Calculated properties

Formula, Space group, Theory, Result
Ta2WVC4, Pmm2, HSE06, theoretical band gap 0.00 eV
WTaRu₆, "P6̄m2, no. 187", PET-MAD-S 1.6 (machine-learned potential), elastic constant C44 95.83 GPa; Poisson's ratio (Hill average) 0.327; longitudinal speed of sound in a polycrystal 5.173 km/s; transverse speed of sound in a polycrystal 2.624 km/s; elastic Debye temperature 361.3 K